Task: estimate the r2SCAN+U result for Li2LaNpF8 (I-4).
Answer: computed least direct gap 2.89 eV and computed band gap with spin-orbit coupling 2.50 eV

Q: What does r2SCAN+SOC give for Mg2Ti3O8 (P6_3mc)?
A: The r2SCAN gap with the coupling is 3.17 eV.